SiO2(101) (α-cristobalite, 4.9 single silanols/nm²), band of the O-H stretch of hydrogen-bonded OH bonded to Si (one mode per cell) at the reacting site after the step O-HfCl3* + iPrOH → O-HfCl2(OiPr)* + HCl (earlier: HfCl4 binds at O-H and loses Cl as HCl), 1.6 nm² cell by rev-vdW-DF2 (remark: not checked against measurements; the product may have lower forms) => I_IR per cell (E ⊥ surface) 130 km/mol
Si(001)-2×1 with all other surface sites capped by H, band of the symmetric Si-H stretch of SiH3 bonded to Si (one mode per cell) at the reacting site after the step Si2H6(g) → Si2H5* + H* (at the two atoms of one dimer (bare Si and bare Ge)), 2.4 nm² cell by r²SCAN+rVV10 (remark: not checked against measurements; the product may have lower forms) => I_IR per cell (E ⊥ surface) 0.1 km/mol
bare Rh(111), band of the Al-C stretch of CH3 bonded to Al (mixed with the rock of CH3 bonded to Al; one mode per cell) at the reacting site after the step AlMe3 → AlMe2* + Me*, 1.0 nm² cell by rev-vdW-DF2 (remark: not checked against measurements; the product may have lower forms) => I_IR per cell (E ⊥ surface) 18 km/mol
hydroxylated monoclinic HfO2(-111), with 2.3 terminal OH and 2.3 bridging OH per nm², band of the bend of OH bonded to two Hf (the 3rd highest in wavenumber of 5 such; 2 modes per cell) at the reacting site after the step O-H* + TiCl4 → O-TiCl3* + HCl, 1.3 nm² cell by r²SCAN+rVV10 (remark: not checked against measurements; the product may have lower forms) => I_IR per cell (E ⊥ surface) 18 km/mol
NH2/NH-terminated β-Si3N4(0001) (6.0 NH2 nm⁻², 6.0 NH nm⁻²), band of the rock of NH2 bonded to Hf (one mode per cell) at the reacting site after the step N-Hf(NH2)(NEtMe)2* + NH3 → N-Hf(NH2)2(NEtMe)* + HNEtMe (earlier: Hf(NEtMe)4 binds at N-H and loses NEtMe as HNEtMe, then NH3 replaces the grafted group's NEtMe with NH2, releasing HNEtMe), 1.5 nm² cell by GGA-PBEsol (remark: not checked against measurements; the product may have lower forms; less sure, as it couples to atoms that were held) => I_IR per cell (E ⊥ surface) 1.0 km/mol
amorphous InGaZnO4 slab bearing 6.9 OH per square nanometer of surface, band of the Ga-O stretch of OH bonded to Ga (mixed with the rock of CH3 bonded to Ga; the higher in wavenumber of 2 such; one mode per cell) at the reacting site before the step O-GaMe2* + H2O → O-GaMe(OH)* + CH4 (earlier: GaMe3 binds at O-H and loses Me as CH4), 1.2 nm² cell by GGA-PBEsol (remark: not checked against measurements; one small patch, and a learned potential made the glass; noisy force constants) => I_IR per cell (E ⊥ surface) 15 km/mol
pristine Mo(110), band of the O-C stretch of CH3 bonded to O (one mode per cell) at the reacting site before the step OMe* + H* → MeOH (earlier: MeOH dissociates at a bond to H), 1.1 nm² cell by r²SCAN+rVV10 (remark: not checked against measurements) => I_IR per cell (E ⊥ surface) 50 km/mol